- cubic In2O3, aluminum at the indium position next to carbon at the oxygen position: DFT-HSE06 E_bind (energy cost of separating the pair) for (Al_In–C_O) (q = +2) formed from Al_In (q = 0) + C_O (q = +2) 0.87 eV
- baddeleyite-type HfO2, lutetium at the hafnium position next to an oxygen vacancy: DFT-HSE06 E_bind (energy cost of separating the pair) for (Lu_Hf–V_O) (q = +1) formed from Lu_Hf (q = -1) + V_O (q = +2) 0.77 eV, E_bind (energy cost of separating the pair) for (Lu_Hf–V_O) (q = 0) formed from Lu_Hf (q = -1) + V_O (q = +1) 0.50 eV, E_bind (energy cost of separating the pair) for (Lu_Hf–V_O) (q = -1) formed from Lu_Hf (q = -1) + V_O (q = 0) 0.00 eV, E_bind (energy cost of separating the pair) for (Lu_Hf–V_O) (q = -2) formed from Lu_Hf (q = -1) + V_O (q = -1) -0.27 eV
- beta-Ga2O3 [C2/m, #12], aluminum at the gallium position next to zirconium at the gallium position: DFT-HSE06 E_bind (energy cost of separating the pair) for Fermi level at the host's own trapped hole's level 0.03 eV, E_bind (energy cost of separating the pair) for Fermi energy at mid-gap 0.03 eV, E_bind (energy cost of separating the pair) for Fermi energy at the conduction band edge 0.03 eV, E_bind (energy cost of separating the pair) for neutral pair from neutral constituents 0.03 eV
- monoclinic ordered Hf0.5Zr0.5O2 [Pc, #7], scandium at the hafnium position next to yttrium at the zirconium position, ordered alloy phase: DFT-HSE06 (remark: the host may rearrange around Sc_Hf–Y_Zr(+2); the host may rearrange around Sc_Hf(+1); the host may rearrange around Y_Zr(+1)) E_bind (energy cost of separating the pair) for (Sc_Hf–Y_Zr) (q = +2) formed from Sc_Hf (q = +1) + Y_Zr (q = +1) 0.91 eV
- 4H-SiC, phosphorus at the silicon position next to a carbon self-interstitial: DFT-HSE06 E_bind (energy cost of separating the pair) for (P_Si–C_i) (q = +3) formed from P_Si (q = +1) + C_i (q = +2) -1.21 eV, E_bind (energy cost of separating the pair) for (P_Si–C_i) (q = +2) formed from P_Si (q = +1) + C_i (q = +1) -0.42 eV, E_bind (energy cost of separating the pair) for (P_Si–C_i) (q = +1) formed from P_Si (q = +1) + C_i (q = 0) 0.41 eV, E_bind (energy cost of separating the pair) for (P_Si–C_i) (q = 0) formed from P_Si (q = +1) + C_i (q = -1) 1.38 eV, E_bind (energy cost of separating the pair) for (P_Si–C_i) (q = -1) formed from P_Si (q = +1) + C_i (q = -2) 2.08 eV
- α-Al2O3, gallium at the aluminum position next to magnesium at the aluminum position: DFT-HSE06 E_bind (energy cost of separating the pair) for Fermi energy at the valence band edge 0.05 eV, E_bind (energy cost of separating the pair) for Fermi energy at mid-gap 0.01 eV, E_bind (energy cost of separating the pair) for neutral pair from neutral constituents 0.03 eV
- CdTe, cadmium vacancy next to a cadmium vacancy: DFT-HSE06 (remark: v_Cd–v_Cd can rearrange into a lower defect) E_bind (energy cost of separating the pair) for Fermi energy at the conduction band edge -1.21 eV
- AlN, silicon at the aluminum position next to silicon at the aluminum position: DFT-HSE06 E_bind (energy cost of separating the pair) for Fermi energy at the valence band edge -0.63 eV, E_bind (energy cost of separating the pair) for Fermi energy at mid-gap -0.63 eV, E_bind (energy cost of separating the pair) for Fermi energy at the conduction band edge 0.69 eV, E_bind (energy cost of separating the pair) for neutral pair from neutral constituents 0.93 eV
- GaN, iron at the gallium position next to a nitrogen self-interstitial: DFT-HSE06 E_bind (energy cost of separating the pair) for (Fe_Ga–N_i) (q = +2) formed from Fe_Ga (q = 0) + N_i (q = +2) 0.58 eV, E_bind (energy cost of separating the pair) for (Fe_Ga–N_i) (q = +1) formed from Fe_Ga (q = 0) + N_i (q = +1) 0.64 eV, E_bind (energy cost of separating the pair) for (Fe_Ga–N_i) (q = 0) formed from Fe_Ga (q = 0) + N_i (q = 0) 1.05 eV, E_bind (energy cost of separating the pair) for (Fe_Ga–N_i) (q = -1) formed from Fe_Ga (q = 0) + N_i (q = -1) 1.05 eV
- monoclinic ZrO2 [P2_1/c, #14], silicon at the zirconium position next to strontium at the zirconium position: DFT-HSE06 E_bind (energy cost of separating the pair) for (Si_Zr–Sr_Zr) (q = -2) formed from Si_Zr (q = 0) + Sr_Zr (q = -2) 0.88 eV
- beta-Si3N4 [P63/m], Al on Si's site next to C on Si's site: DFT-HSE06 (remark: the host may rearrange around Al_Si–C_Si(+1)) E_bind (energy cost of separating the pair) for (Al_Si–C_Si) (q = +1) formed from Al_Si (q = 0) + C_Si (q = +1) 0.63 eV
- α-quartz SiO2 [P3_221, #154], carbon at the oxygen position next to fluorine at an interstitial site: DFT-HSE06 (remark: C_O–F_i(+3) can rearrange into a lower defect; C_O–F_i(+3) may not be converged; C_O–F_i can rearrange into a lower defect; the host may rearrange around C_O–F_i(+3); F_i(+1) can rearrange into a lower defect; F_i can rearrange into a lower defect) E_bind (energy cost of separating the pair) for Fermi energy at the valence band edge 4.30 eV